DFT results

When a film of WSi2(001) on MgO(100), lattice match 2 is calculated with r2SCAN+rVV10, the shortest nearest-neighbor distance across the interface is 1.71 Å and the interface dipole potential is 1.47 eV.

When a film of Cu(111) on Lu2Si2O7(110) is calculated with r2SCAN+rVV10, the shortest nearest-neighbor distance across the interface is 2.10 Å and the interface dipole potential is 0.948 eV.

We ran r2SCAN+rVV10 on a film of PtIn2(111) on hexagonal Si3N4(10-10), lattice match 2 and found that its shortest nearest-neighbor distance across the interface is 2.12 Å and its interface dipole potential is -2.28 eV.

When a film of ScPd3(100) on CaS(100) is calculated with r2SCAN+rVV10, the shortest nearest-neighbor distance across the interface is 2.61 Å and the interface dipole potential is 1.39 eV.

When Cmcm V2B3(010) on Fm-3m MgO(100), fit 2 is calculated with r2SCAN+rVV10, the shortest nearest-neighbor distance across the interface is 2.37 Å and the interface dipole potential is 2.33 eV.

We ran r2SCAN+rVV10 on a film of A15 W(100) on Cs2TeBr6(100) and found that its shortest nearest-neighbor distance across the interface is 2.56 Å and its interface dipole potential is 1.26 eV.

We ran r2SCAN+rVV10 on Fm-3m Au(111) on F-43m InAs(111)A and found that its shortest nearest-neighbor distance across the interface is 2.44 Å and its interface dipole potential is 0.353 eV.

We ran r2SCAN+rVV10 on a film of β-MoTe2(001) on Na2Te(110) and found that its shortest nearest-neighbor distance across the interface is 3.38 Å and its interface dipole potential is 0.336 eV.

When a film of ScNi2(110) on cubic ZnS(110) is calculated with r2SCAN+rVV10, the shortest nearest-neighbor distance across the interface is 2.17 Å and the interface dipole potential is -0.436 eV.

We ran r2SCAN+rVV10 on a film of Ag(110) on BAs(110) and found that its shortest nearest-neighbor distance across the interface is 2.32 Å and its interface dipole potential is -0.819 eV.

When a film of NbAu2(11-20) on MgO2H2(0001), lattice match 2 is calculated with r2SCAN+rVV10, the shortest nearest-neighbor distance across the interface is 2.11 Å and the interface dipole potential is 3.78 eV.

We ran r2SCAN+rVV10 on P42/mnm TaO2(100) on Pnna GeAsSe(001) and found that its shortest nearest-neighbor distance across the interface is 3.01 Å and its interface dipole potential is 0.0603 eV.